Calculated properties

BaMn2Co4As4 [I4/mmm, No. 139] by DFT (r2SCAN) => surface energy of the most stable facet and termination 0.75 J/m^2, WF of the most easily formed facet in its most stable termination 1.78 eV
CsPt5PbTe2 [Cmmm] by DFT (r2SCAN) => surface energy of the most stable facet and termination 0.24 J/m^2, WF of the most easily formed facet in its most stable termination 0.92 eV